Simulation summary

When ordered AlAs₀.₂₅P₀.₇₅ (space group P4̄3m) is calculated with PBEsol, the hardness (Vickers, empirical estimate) is 6.669 GPa, the longitudinal sound velocity vl (polycrystalline) is 7.228 km s⁻¹, the transverse wave speed cT in a polycrystalline solid is 4.030 km s⁻¹ and the Debye temperature ΘD from the average sound velocity is 483.9 K.
When Rh is calculated with PET-OMAD-S (machine-learned potential), the longitudinal sound velocity vl (polycrystalline) is 6.355 km s⁻¹, the transverse wave speed cT in a polycrystalline solid is 3.745 km s⁻¹ and the Debye temperature ΘD from the average sound velocity is 519.2 K. As measured, it has a longitudinal speed of sound of 6194 m/s (fcc), a transverse speed of sound of 3470 m/s and a Debye temperature of 480 K (low-temperature value).